At the GGA-PBEsol level, Pd₂AuAg₂In₂ (space group C2/m) shows a density of states N(E) averaged over approximately E_F ± 0.2 eV of 0.326 states/eV per atom.
At the r2SCAN+rVV10 level, an oxygen-for-fluorine substitution in NiRhF₆ (space group R3̄) (4.17% O substitution) (remark: doubtful) shows a calculated largest E_g near the Fermi energy of 0.815 eV.
At the HSE06 hybrid DFT level, a neutral carbon monovacancy in TiMoCN (space group P3) (36-atom cell, chemical potentials of the pure elements) (remark: doubtful: it includes the strain energy of another functional's geometry) shows a ΔE_f of -0.27 eV.
According to GGA-PBEsol, Si substituting for Co in L10 CoPt (space group P4/mmm) (1 in 16) has a density of states N(E) averaged over approximately E_F ± 0.4 eV of 1.127 states/eV per atom, a degree of spin polarisation around E_F of -56.45 % and a maximum local spin moment of 1.881 μB.
According to OFR2, neutral copper on the zinc site (13-fold site) in Au₂CuZn₄ (space group R3̄m) (28-atom supercell) (remark: doubtful) has a density of states N(E) averaged over approximately E_F ± 0.4 eV of 0.249 states/eV per atom.
At the r2SCAN meta-GGA level, an arsenic-for-vanadium substitution in palmierite-type strontium orthovanadate (1 out of 4) shows an a of 5.604 Å, a unit-cell edge length c of 20.11 Å, an average distance from the dopant site to its 4 nearest neighbors of 1.690 Å and a lattice volume change on a per-atom basis of -0.249 %.
According to SevenNet-l3i5+D3(BJ) (machine-learned potential), K2Sn3Te5 (space group C2/m) has a Voigt–Reuss–Hill shear modulus of 9.51 GPa, a VRH Young's modulus of 24.72 GPa, a Hill-averaged Poisson ratio of 0.299, a polycrystalline longitudinal elastic wave velocity v_l of 2.555 km/s, a polycrystalline shear wave velocity of 1.368 km/s and an elastic-constant Debye temperature T_D of 139.0 K.
At the r2SCAN meta-GGA level, a phosphorus-for-carbon substitution in Y₂CS (space group R3̄m) (1 out of 7) shows a substitutional energy of -2.26 eV.
At the optB86b-vdW level, a sheet of HfTiTe₄ (space group P2/m) (number of layers: 3) shows a calculated energy band gap of 0.00 eV.
At the r2SCAN meta-GGA level, a bismuth-for-calcium substitution in CaMnF₅ (space group C2/c) (1 out of 4) (remark: not the ground state) shows a net magnetic moment of the simulation cell (spin only) of 17 μB and a maximum local spin moment of 3.694 μB.
At the DFT-LDA level, a phosphorus-for-antimony substitution (site 3 of 4) in GaAl₄AsSb₄ (space group R3m) (1 out of 28) shows a calculated energy gap between occupied and unoccupied states of 0.000 eV.
According to HSE06 hybrid DFT, Rb2Li2Zn2TeS3 (space group C2) has an average distance between Te and its 4 nearest neighbours of 2.694 Å and an average distance between S and its 4 nearest neighbours of 2.415 Å.
At the PET-OMat-S (machine-learned potential) level, Hf₄ZrRh (space group P4/mmm) shows a volume per atom of 20.8 A^3/atom.
At the vdW-DF-C09 level, an antimony-for-calcium substitution in CaTi₂O₄ (space group Cmcm) (1 out of 6) shows a density of states N(E) averaged over approximately E_F ± 0.4 eV of 0.441 states/eV per atom.
At the EV93 level, an oxygen-for-fluorine substitution (site 2 of 3) in FrY₂F₇ (space group Cmmm) (1 out of 21) shows a net magnetic moment of the simulation cell (spin only) of 1.009 μB.
At the HSE06 hybrid DFT level, the (100) surface of Ru2CoNiAl4 (space group I4/mmm) (4.2 Å film) shows a density of states N(E) averaged over approximately E_F ± 0.2 eV of 0.544 states/eV per atom.
According to SOGGA11, Ag₇AuAl₂Sb (space group Cm) has a density of states N(E) averaged over approximately E_F ± 0.4 eV of 0.296 states/eV per atom.
According to DFT-LDA, the (101̄1) face of geikielite (magnesium titanium trioxide) (space group R3̄) (film thickness 16.7 Å) has an E_vac − E_VBM of 6.55 eV.
At the GGA-PBEsol level, a neutral Ir vacancy (next to 2 Mg and 10 Zn) in Mg2Ir3Zn6 (space group C2/m) (33-atom cell) shows a density of states N(E) averaged over approximately E_F ± 0.4 eV of 0.392 states/eV per atom.
At the GGA-PBEsol level, BaSnNb₂O₈ (space group C2/m) shows a B_0 of 41 GPa.
According to GGA-PBEsol, MgGaNO (space group Pca21) has a volume per atom of 11.8 A^3/atom.
According to vdW-DF2, the (110) face of Nb₅W₄Mo (space group P4/mmm) (film thickness 4.5 Å) (remark: doubtful: it includes the strain energy of another functional's geometry) has a surface energy per unit area of 2.28 J/m2.
According to r2SCAN meta-GGA, the (010) face of PbSnSSe (space group P2₁/m) (film thickness 8.4 Å) has an E_vac − E_VBM of 4.87 eV.
According to PET-OMat-S (machine-learned potential), the (101̄0) face of MnSn (space group P6/mmm) (film thickness 16.9 Å) has a surface energy per unit area of 1.03 J/m2.